| Crystal | Space group | System | Functional | Remark | Result |
|---|---|---|---|---|---|
| VMoF6 | R-3, no. 148 | - | LDA+U | doubtful: it relaxed to a cell whose proportions differ from the given one's by over 8% | lowest Γ-point phonon frequency excluding acoustic modes (imaginary reported as negative) 140.8 cm-1 |
| V2W3C2N3 | P-6m2, no. 187 | - | r2SCAN | doubtful | phonon-limited resistivity along the c axis at 300 K 166.1 micro-ohm cm |
| AlBiSe | P21/m | - | r²SCAN+D3(BJ) | - | shortest Se–X distance (X in the first shell) 2.450 Å; distance from selenium to the furthest atom in its first coordination sphere 2.482 Å |
| Ga3AlPSb3 | Cm, no. 8 | (010)-plane biaxial strain: +2% | r2SCAN | - | energy relative to the unstrained structure 8.574 meV/atom; direction-averaged in-plane stress σip (positive for tension) 2.519 GPa |
| Be2Zn3CdSe4Te2 | P1, no. 1 | - | r2SCAN | - | enthalpy of formation -0.7 eV per atom |
| Ga2PbBr6 | R3, no. 146 | (0001) biaxial strain, ε∥ = -4.5%, ε⊥ = 0 | SevenNet-0+D3(BJ) (machine-learned potential) | without LO-TO splitting | highest optical phonon frequency at Γ 274 cm-1 |
| Zn2Ga3AlO8 | R-3m, no. 166 | - | rSCAN | doubtful: it includes the strain energy of another functional's geometry | enthalpy of formation -2.2 eV per atom |
| hafnium triselenide | P2_1/m, no. 11 | (001)-plane biaxial strain: -0.5% | rVV10 | doubtful: the gap is so narrow that the bands may be crossed or inverted | calculated minimum vertical band gap 0.382 eV |
| Ca2Au3Si | Pmm2, no. 25 | - | rMS-RPBEl | - | near-Fermi-level density of states (DOS, window half-width ≈ 0.2 eV) 0.385 states/eV per atom |
| Al5N2P2As | Imm2, no. 44 | - | PET-OMat-S+D3(BJ) (machine-learned potential) | - | volume per atom 16 Å^3/atom |
| Ca4SeSF4 | C2/m, no. 12 | - | LDA | - | volume per atom 17 Å^3/atom |
| NbAlN2 | P3m1, no. 156 | - | PBEsol | - | enthalpy of formation -1.0 eV per atom |